{"formula": "gas-phase reaction Zn(iPr)2 + HF → Zn(iPr)F + C3H8", "xc": "transition-state theory on ωB97M-V//PBE0-D3(BJ)", "remark": "not checked against measurements; the barrier from the reactants' complex may be much higher", "log10 of the rate per molecule in s⁻¹ under 100 Pa of the co-reactant (200 °C)": -0.6, "log10 of the rate per molecule in s⁻¹ under 100 Pa of the co-reactant (300 °C)": 0.0, "log10 of the rate per molecule in s⁻¹ under 100 Pa of the co-reactant (400 °C)": 0.4}
{"formula": "the gas-phase reaction Ga(hfac)3 + H2O → Ga(OH)(hfac)2 + Hhfac", "case": "hfac: hexafluoroacetylacetonato", "xc": "transition-state theory on PBE0-D3(BJ)", "remark": "not checked against measurements; the saddle lies below the separated products; the barrier from the reactants' complex may be much higher", "log10 of the rate per molecule in s⁻¹ under 100 Pa of the co-reactant (200 °C)": -5.8, "log10 of the rate per molecule in s⁻¹ under 100 Pa of the co-reactant (300 °C)": -4.4, "log10 of the rate per molecule in s⁻¹ under 100 Pa of the co-reactant (400 °C)": -3.5}
{"formula": "gas-phase reaction Pt(Me-amd)2 + H2O → Pt(OH)(Me-amd) + HMe-amd", "case": "Me-amd: N,N'-dimethylacetamidinato", "xc": "transition-state theory on ωB97M(2)//PBE0-D3(BJ)", "remark": "not checked against measurements; the saddle lies below the separated products; the barrier from the reactants' complex may be much higher", "log10 of the rate per molecule in s⁻¹ under 100 Pa of the co-reactant (200 °C)": -7.7, "log10 of the rate per molecule in s⁻¹ under 100 Pa of the co-reactant (300 °C)": -4.7, "log10 of the rate per molecule in s⁻¹ under 100 Pa of the co-reactant (400 °C)": -3.3}
{"formula": "gas-phase reaction Rh(EtCp)(cod) + H2 → RhH(cod) + EtCpH", "case": "cod: 1,5-cyclooctadiene", "xc": "transition-state theory on PBE0-D3(BJ)", "remark": "not checked against measurements; the saddle lies below the separated products; oxidative addition wasn't searched", "log10 of the rate per molecule in s⁻¹ under 100 Pa of the co-reactant (200 °C)": -11.9, "log10 of the rate per molecule in s⁻¹ under 100 Pa of the co-reactant (300 °C)": -9.1, "log10 of the rate per molecule in s⁻¹ under 100 Pa of the co-reactant (400 °C)": -7.2}
{"formula": "gas-phase reaction AlMe3 + H2S → AlMe2(SH) + CH4", "xc": "transition-state theory on r2SCAN-D4//PBE0-D3(BJ)", "remark": "not checked against measurements; the barrier from the reactants' complex may be much higher", "log10 of the rate per molecule in s⁻¹ under 100 Pa of the co-reactant (200 °C)": 2.9, "log10 of the rate per molecule in s⁻¹ under 100 Pa of the co-reactant (300 °C)": 2.9, "log10 of the rate per molecule in s⁻¹ under 100 Pa of the co-reactant (400 °C)": 2.9}
{"formula": "the gas-phase reaction SiH2Br2 + H2O → SiHBr2(OH) + H2", "xc": "transition-state theory on r2SCAN-D4//PBE0-D3(BJ)", "remark": "not checked against measurements; the barrier from the reactants' complex may be much higher", "log10 of the rate per molecule in s⁻¹ under 100 Pa of the co-reactant (200 °C)": -10.6, "log10 of the rate per molecule in s⁻¹ under 100 Pa of the co-reactant (300 °C)": -8.2, "log10 of the rate per molecule in s⁻¹ under 100 Pa of the co-reactant (400 °C)": -6.6}
{"formula": "gas-phase reaction VEt4 + NH3 → VEt3(NH2) + C2H6", "xc": "transition-state theory on ωB97M(2)//PBE0-D3(BJ)", "remark": "not checked against measurements; the barrier from the reactants' complex may be much higher", "log10 of the rate per molecule in s⁻¹ under 100 Pa of the co-reactant (200 °C)": -5.8, "log10 of the rate per molecule in s⁻¹ under 100 Pa of the co-reactant (300 °C)": -4.4, "log10 of the rate per molecule in s⁻¹ under 100 Pa of the co-reactant (400 °C)": -3.4}
{"formula": "gas-phase reaction OsCp2 + H2O → OsCp(OH) + CpH", "xc": "transition-state theory on ωB97M-V//PBE0-D3(BJ)", "remark": "not checked against measurements; the saddle lies below the separated products; the barrier from the reactants' complex may be much higher", "log10 of the rate per molecule in s⁻¹ under 100 Pa of the co-reactant (200 °C)": -21.9, "log10 of the rate per molecule in s⁻¹ under 100 Pa of the co-reactant (300 °C)": -17.4, "log10 of the rate per molecule in s⁻¹ under 100 Pa of the co-reactant (400 °C)": -14.3}
{"formula": "gas-phase reaction Cu(hfac)(vtms) + H2 → CuH(vtms) + Hhfac", "case": "hfac: hexafluoroacetylacetonato, vtms: vinyltrimethylsilane", "xc": "transition-state theory on ωB97M(2)//ωB97M-V", "remark": "not checked against measurements; the saddle lies below the separated products; oxidative addition wasn't searched", "log10 of the rate per molecule in s⁻¹ under 100 Pa of the co-reactant (200 °C)": -9.8, "log10 of the rate per molecule in s⁻¹ under 100 Pa of the co-reactant (300 °C)": -7.4, "log10 of the rate per molecule in s⁻¹ under 100 Pa of the co-reactant (400 °C)": -5.7}
{"formula": "gas-phase reaction SiH2I2 + HF → SiHFI2 + H2", "xc": "transition-state theory on r2SCAN-D4//PBE0-D3(BJ)", "remark": "not checked against measurements; the barrier from the reactants' complex may be much higher", "log10 of the rate per molecule in s⁻¹ under 100 Pa of the co-reactant (200 °C)": -9.0, "log10 of the rate per molecule in s⁻¹ under 100 Pa of the co-reactant (300 °C)": -6.8, "log10 of the rate per molecule in s⁻¹ under 100 Pa of the co-reactant (400 °C)": -5.3}
{"formula": "the gas-phase reaction SiH3(NSi2H6) + H2O → SiH3(OH) + disilazane", "case": "NSi2H6: disilylamido", "xc": "transition-state theory on ωB97M(2)//PBE0-D3(BJ)", "remark": "not checked against measurements; the barrier from the reactants' complex may be much higher", "log10 of the rate per molecule in s⁻¹ under 100 Pa of the co-reactant (200 °C)": -10.1, "log10 of the rate per molecule in s⁻¹ under 100 Pa of the co-reactant (300 °C)": -7.9, "log10 of the rate per molecule in s⁻¹ under 100 Pa of the co-reactant (400 °C)": -6.3}
{"formula": "the gas-phase reaction Ga(iPr)3 + H2O → Ga(iPr)2(OH) + C3H8", "xc": "transition-state theory on CCSD(T)//PBE0-D3(BJ)", "remark": "not checked against measurements; the barrier from the reactants' complex may be much higher", "log10 of the rate per molecule in s⁻¹ under 100 Pa of the co-reactant (200 °C)": -2.6, "log10 of the rate per molecule in s⁻¹ under 100 Pa of the co-reactant (300 °C)": -1.8, "log10 of the rate per molecule in s⁻¹ under 100 Pa of the co-reactant (400 °C)": -1.1}
{"formula": "gas-phase reaction SiH3(NEt2) + HF → SiH2F(NEt2) + H2", "xc": "transition-state theory on CCSD(T)//PBE0-D3(BJ)", "remark": "not checked against measurements; the barrier from the reactants' complex may be much higher", "log10 of the rate per molecule in s⁻¹ under 100 Pa of the co-reactant (200 °C)": -9.7, "log10 of the rate per molecule in s⁻¹ under 100 Pa of the co-reactant (300 °C)": -7.6, "log10 of the rate per molecule in s⁻¹ under 100 Pa of the co-reactant (400 °C)": -6.1}
{"formula": "gas-phase reaction Ta(NtBu)(NEt2)3 + H2O → Ta(NtBu)(NEt2)2(OH) + HNEt2", "xc": "transition-state theory on r2SCAN-D4//PBE0-D3(BJ)", "remark": "not checked against measurements; the reactants first form a complex; the barrier from the reactants' complex may be much higher", "log10 of the rate per molecule in s⁻¹ under 100 Pa of the co-reactant (200 °C)": 2.9, "log10 of the rate per molecule in s⁻¹ under 100 Pa of the co-reactant (300 °C)": 2.7, "log10 of the rate per molecule in s⁻¹ under 100 Pa of the co-reactant (400 °C)": 2.5}
{"formula": "gas-phase reaction RhCp(chd) + NH3 → Rh(NH2)(chd) + CpH", "case": "chd: 1,3-cyclohexadiene", "xc": "transition-state theory on ωB97M-V", "remark": "not checked against measurements; the saddle lies below the separated products; the barrier from the reactants' complex may be much higher", "log10 of the rate per molecule in s⁻¹ under 100 Pa of the co-reactant (200 °C)": -16.7, "log10 of the rate per molecule in s⁻¹ under 100 Pa of the co-reactant (300 °C)": -13.4, "log10 of the rate per molecule in s⁻¹ under 100 Pa of the co-reactant (400 °C)": -11.1}
{"formula": "gas-phase reaction Zn(OtBu)2 + HF → ZnF(OtBu) + tBuOH", "xc": "transition-state theory on ωB97M-V//PBE0-D3(BJ)", "remark": "not checked against measurements; the saddle lies below the separated products; the reactants first form a complex; the barrier from the reactants' complex may be much higher", "log10 of the rate per molecule in s⁻¹ under 100 Pa of the co-reactant (400 °C)": 6.4}
{"formula": "gas-phase reaction SnMe(NMe2)3 + NH3 → SnMe(NH2)(NMe2)2 + HNMe2", "xc": "transition-state theory on r2SCAN-D4//PBE0-D3(BJ)", "remark": "not checked against measurements; the barrier from the reactants' complex may be much higher", "log10 of the rate per molecule in s⁻¹ under 100 Pa of the co-reactant (200 °C)": -1.6, "log10 of the rate per molecule in s⁻¹ under 100 Pa of the co-reactant (300 °C)": -0.9, "log10 of the rate per molecule in s⁻¹ under 100 Pa of the co-reactant (400 °C)": -0.4}
{"formula": "gas-phase reaction Mg(OMe)2 + NH3 → Mg(NH2)(OMe) + MeOH", "xc": "transition-state theory on ωB97M-V//PBE0-D3(BJ)", "remark": "not checked against measurements; the saddle lies below the separated products; the reactants first form a complex; the barrier from the reactants' complex may be much higher", "log10 of the rate per molecule in s⁻¹ under 100 Pa of the co-reactant (200 °C)": 1.7, "log10 of the rate per molecule in s⁻¹ under 100 Pa of the co-reactant (300 °C)": 2.8, "log10 of the rate per molecule in s⁻¹ under 100 Pa of the co-reactant (400 °C)": 3.6}
{"formula": "gas-phase reaction WF5 + NH3 → WF4(NH2) + HF", "xc": "transition-state theory on CCSD(T)//ωB97M-V", "remark": "not checked against measurements; the reactants first form a complex; the barrier from the reactants' complex may be much higher", "log10 of the rate per molecule in s⁻¹ under 100 Pa of the co-reactant (200 °C)": 2.8, "log10 of the rate per molecule in s⁻¹ under 100 Pa of the co-reactant (300 °C)": 2.7, "log10 of the rate per molecule in s⁻¹ under 100 Pa of the co-reactant (400 °C)": 2.6}
{"formula": "gas-phase reaction Ta(NtBu)(NEt2)3 + H2 → Ta(NtBu)H(NEt2)2 + HNEt2", "xc": "transition-state theory on r2SCAN-D4//PBE0-D3(BJ)", "remark": "not checked against measurements", "log10 of the rate per molecule in s⁻¹ under 100 Pa of the co-reactant (200 °C)": -7.8, "log10 of the rate per molecule in s⁻¹ under 100 Pa of the co-reactant (300 °C)": -5.8, "log10 of the rate per molecule in s⁻¹ under 100 Pa of the co-reactant (400 °C)": -4.5}
{"formula": "gas-phase reaction Ga(tBu)3 + H2O → Ga(tBu)2(OH) + isobutane", "xc": "transition-state theory on ωB97M-V//PBE0-D3(BJ)", "remark": "not checked against measurements; the barrier from the reactants' complex may be much higher", "log10 of the rate per molecule in s⁻¹ under 100 Pa of the co-reactant (200 °C)": -2.5, "log10 of the rate per molecule in s⁻¹ under 100 Pa of the co-reactant (300 °C)": -1.6, "log10 of the rate per molecule in s⁻¹ under 100 Pa of the co-reactant (400 °C)": -1.0}
{"formula": "gas-phase reaction Ni(MeCp)2 + H2 → Ni(MeCp)H + MeCpH", "xc": "transition-state theory on CCSD(T)//PBE0-D3(BJ)", "remark": "not checked against measurements; the saddle lies below the separated products; a large T1 diagnostic; the program warned about an electronic state; oxidative addition wasn't searched", "log10 of the rate per molecule in s⁻¹ under 100 Pa of the co-reactant (200 °C)": -15.6, "log10 of the rate per molecule in s⁻¹ under 100 Pa of the co-reactant (300 °C)": -12.2, "log10 of the rate per molecule in s⁻¹ under 100 Pa of the co-reactant (400 °C)": -9.8}
{"formula": "the gas-phase reaction Ta(NEtMe)5 + H2S → Ta(NEtMe)4(SH) + HNEtMe", "xc": "transition-state theory on r2SCAN-D4//PBE0-D3(BJ)", "remark": "not checked against measurements; the barrier from the reactants' complex may be much higher", "log10 of the rate per molecule in s⁻¹ under 100 Pa of the co-reactant (200 °C)": -0.2, "log10 of the rate per molecule in s⁻¹ under 100 Pa of the co-reactant (300 °C)": 0.1, "log10 of the rate per molecule in s⁻¹ under 100 Pa of the co-reactant (400 °C)": 0.3}
{"formula": "gas-phase reaction MoMe6 + NH3 → MoMe5(NH2) + CH4", "xc": "transition-state theory on ωB97M(2)//PBE0-D3(BJ)", "remark": "not checked against measurements; the barrier from the reactants' complex may be much higher", "log10 of the rate per molecule in s⁻¹ under 100 Pa of the co-reactant (200 °C)": -6.7, "log10 of the rate per molecule in s⁻¹ under 100 Pa of the co-reactant (300 °C)": -5.2, "log10 of the rate per molecule in s⁻¹ under 100 Pa of the co-reactant (400 °C)": -4.0}
{"formula": "gas-phase reaction MoOBr4 + H2 → Mo(O)HBr3 + HBr", "xc": "transition-state theory on PBE0-D3(BJ)", "remark": "not checked against measurements", "log10 of the rate per molecule in s⁻¹ under 100 Pa of the co-reactant (200 °C)": -7.7, "log10 of the rate per molecule in s⁻¹ under 100 Pa of the co-reactant (300 °C)": -5.6, "log10 of the rate per molecule in s⁻¹ under 100 Pa of the co-reactant (400 °C)": -4.2}
{"formula": "the gas-phase reaction Zr(OtBu)4 + H2O → Zr(OH)(OtBu)3 + tBuOH", "xc": "transition-state theory on ωB97M(2)//PBE0-D3(BJ)", "remark": "not checked against measurements; the saddle lies below the separated products; the reactants first form a complex; the barrier from the reactants' complex may be much higher", "log10 of the rate per molecule in s⁻¹ under 100 Pa of the co-reactant (200 °C)": 0.3, "log10 of the rate per molecule in s⁻¹ under 100 Pa of the co-reactant (300 °C)": 0.3, "log10 of the rate per molecule in s⁻¹ under 100 Pa of the co-reactant (400 °C)": 0.2}
{"formula": "gas-phase reaction Mg(NEt2)2 + NH3 → Mg(NH2)(NEt2) + HNEt2", "xc": "transition-state theory on r2SCAN-D4//PBE0-D3(BJ)", "remark": "not checked against measurements; the saddle lies below the separated products; the reactants first form a complex; the barrier from the reactants' complex may be much higher", "log10 of the rate per molecule in s⁻¹ under 100 Pa of the co-reactant (400 °C)": 6.4}
{"formula": "gas-phase reaction Rh(allyl)3 + H2 → Rh(allyl)2H + propene", "xc": "transition-state theory on r2SCAN-D4//PBE0-D3(BJ)", "remark": "not checked against measurements; oxidative addition wasn't searched", "log10 of the rate per molecule in s⁻¹ under 100 Pa of the co-reactant (200 °C)": -6.3, "log10 of the rate per molecule in s⁻¹ under 100 Pa of the co-reactant (300 °C)": -4.5, "log10 of the rate per molecule in s⁻¹ under 100 Pa of the co-reactant (400 °C)": -3.3}
{"formula": "gas-phase reaction Ir(iPr-amd)(chd) + NH3 → Ir(NH2)(chd) + HiPr-amd", "case": "chd: 1,3-cyclohexadiene, iPr-amd: N,N'-diisopropylacetamidinato", "xc": "transition-state theory on ωB97M(2)//ωB97M-V", "remark": "not checked against measurements; the saddle lies below the separated products; the barrier from the reactants' complex may be much higher", "log10 of the rate per molecule in s⁻¹ under 100 Pa of the co-reactant (200 °C)": -3.1, "log10 of the rate per molecule in s⁻¹ under 100 Pa of the co-reactant (300 °C)": -1.4, "log10 of the rate per molecule in s⁻¹ under 100 Pa of the co-reactant (400 °C)": -1.0}
{"formula": "gas-phase reaction Sn(OEt)4 + H2S → Sn(OEt)3(SH) + EtOH", "xc": "transition-state theory on r2SCAN-D4//PBE0-D3(BJ)", "remark": "not checked against measurements; the barrier from the reactants' complex may be much higher", "log10 of the rate per molecule in s⁻¹ under 100 Pa of the co-reactant (200 °C)": 3.1, "log10 of the rate per molecule in s⁻¹ under 100 Pa of the co-reactant (300 °C)": 2.9, "log10 of the rate per molecule in s⁻¹ under 100 Pa of the co-reactant (400 °C)": 2.8}
{"formula": "gas-phase reaction Nb(OEt)5 + HF → NbF(OEt)4 + EtOH", "xc": "transition-state theory on PBE0-D3(BJ)", "remark": "not checked against measurements; the reactants first form a complex; a lower saddle may have been missed; the barrier from the reactants' complex may be much higher", "log10 of the rate per molecule in s⁻¹ under 100 Pa of the co-reactant (200 °C)": 5.5, "log10 of the rate per molecule in s⁻¹ under 100 Pa of the co-reactant (300 °C)": 4.9, "log10 of the rate per molecule in s⁻¹ under 100 Pa of the co-reactant (400 °C)": 4.5}
{"formula": "gas-phase reaction NiCl2 + NH3 → NiCl(NH2) + HCl", "xc": "transition-state theory on ωB97M-V//PBE0-D3(BJ)", "remark": "not checked against measurements; the saddle lies below the separated products; the barrier from the reactants' complex may be much higher", "log10 of the rate per molecule in s⁻¹ under 100 Pa of the co-reactant (200 °C)": -3.8, "log10 of the rate per molecule in s⁻¹ under 100 Pa of the co-reactant (300 °C)": -2.3, "log10 of the rate per molecule in s⁻¹ under 100 Pa of the co-reactant (400 °C)": -1.3}